Simulation summary

InTi on amorphous Al2O3 by DFT (r2SCAN) (remark: a learned potential made the glass; this method failed a lab check: effective work function on HfO₂) -> eWF 4.00 eV
BiSc on amorphous SiO2 by DFT (r2SCAN) (remark: a learned potential made the glass) -> eWF 3.56 eV, electrode work function (WF) after interface cleavage 3.51 eV, unrelaxed work of adhesion 0.781 J m-2
a-Al2O3–AlV interface by DFT (r2SCAN) (remark: a learned potential made the glass; this method failed a lab check: effective work function on HfO₂) -> eWF 3.73 eV
Sb3Pt on amorphous HfO2 by DFT (r2SCAN) (remark: a learned potential made the glass; this method failed a lab check: effective work function on HfO₂) -> eWF 4.80 eV
a-Al2O3–Ir3Ag interface by DFT (r2SCAN) (remark: a learned potential made the glass; this method failed a lab check: effective work function on HfO₂) -> eWF 4.48 eV
Nb3Sc on amorphous Al2O3 by DFT (r2SCAN) (remark: a learned potential made the glass; this method failed a lab check: effective work function on HfO₂) -> eWF 3.65 eV
Ti3Cu on amorphous ZrO2 by DFT (r2SCAN) (remark: a learned potential made the glass; this method failed a lab check: effective work function on HfO₂) -> eWF 3.81 eV
a-Al2O3–PdZr interface by DFT (r2SCAN) (remark: a learned potential made the glass; this method failed a lab check: effective work function on HfO₂) -> eWF 3.95 eV